When Pt4Cu (I4/m) is calculated with r²SCAN, the bulk elastic modulus is 250 GPa.